[DFT-r2SCAN] TbPd2Si2 (I4/mmm, no. 139): formation energy = -0.99 eV per atom
[DFT-r2SCAN] Ba4Zn (I4/mmm): nearest neighbours (Ba–Zn) = 3.55 Å, nearest neighbours (Ba–Ba) = 3.80 Å
[DFT-r2SCAN] Sc7Au3N2 (Cmmm, no. 65): resistivity times mean free path along worst axis = 48.3 ×10⁻¹⁶ Ω m²
[r2SCAN+rVV10] C7H4S3 (C2/c): computed least direct gap = 1.82 eV